compound; symmetry; system; functional; remark; result; measured
BaAg2SnTe3Se; P1; -; PBEsol; -; E_form -0.6 eV per atom; -
ZrWMo₂S₈; P3m1; La incorporated on the Zr sublattice, 1 in 4; rev-vdW-DF2; doubtful: it includes the strain energy of another functional's geometry; substitution energy 2.7 eV; -
DyAsO4; I41/amd; -; TASK; -; "density of states within about 0.4 eV of the Fermi energy 0.559 states/eV per atom; spin polarization near the Fermi level -100 %; maximum site-projected spin moment 4.813 μ_B"; -
(101) HfTi₃Mn₂ surface; P4/mmm; 8.6 Å film; r2SCAN; doubtful; work function φ 3.7 eV; -
Te (tellurium); Pm3̄m; (001)-oriented surface, 9.5 Å film; LDA; -; surface energy γ 0.3 J m⁻²; -
A15 Nb3Sn; Pm-3n; V substituting for Sn, 1 in 8; PBEsol; -; density of states within about 0.4 eV of the Fermi energy 1.057 states/eV per atom; -
(112̄0) UCu₂P₂ surface; P3̄m1; 3.8 Å film; PBEsol; -; "mean distance to the closest neighbouring atom 2.352 Å; film thickness t from the outermost nuclear positions 2.081 Å; minimum atomic pair distance r_min 2.272 Å"; -
L10 VRh; -; -; SOGGA; -; density of states within about 0.4 eV of the Fermi energy 1.103 states/eV per atom; -
BaMg₈Al₄; I4/mmm; neutral Mg-site vacancy (10-fold site), 52-atom cell, from the pure elements; PBEsol; doubtful; E_form 0.9 eV; -
MnNi₂; -; slab model of the (001) surface, about 11 Å thick ({100} on the underlying cubic axes), with Pd for the outermost Mn; BEEF-vdW; -; net spin moment 1.0 μB per atom; -
monoclinic gallia; -; Cu incorporated on the Ga sublattice (4-fold site), 1 in 12; HSE06; -; "calculated largest spacing between adjacent energy levels near the Fermi level 1.779 eV; calculated energy gap between occupied and unoccupied states 1.779 eV; net spin magnetic moment per cell 2 μ_B; maximum site-projected spin moment 1.050 μ_B"; undoped Ga2O3 (C2/m): band gap 4.9 eV (bulk)
(110) MgVO₃ surface; Cmcm; 18.6 Å film; PBEsol; -; electron affinity (EA) 3.5 eV; -
HfTi₄C₂N₃; I4mm; Zr incorporated on the Hf sublattice, 1 in 5; HSE06; -; substitution energy 0.1 eV; -
AgAu₅Cu₁₀; Immm; -; PET-MAD-S 1.6 (machine-learned potential); -; "G_Hill 43.11 GPa; aggregate Young's modulus Y (VRH) 116.5 GPa; highest phonon frequency at q = 0 for the cell used in the calculation 203.6 cm-1; alloy formation enthalpy from the Cmmm parent compounds Au₃Cu₅ and Ag₃Cu₅ -6.465 meV per atom; Poisson's ratio ν_H in the Hill approximation 0.352; v_L (polycrystal) 3.819 km s⁻¹"; -
Pb₈S₆SeTe; P2/m; Li incorporated on the Pb sublattice (site 3 of 4), 1 in 16; r²SCAN+rVV10; -; substitution energy -0.4 eV; -
(110) Ni₃In₄ surface; C2/m; 7.8 Å film; r2SCAN; -; surface energy γ 1.1 J m⁻²; -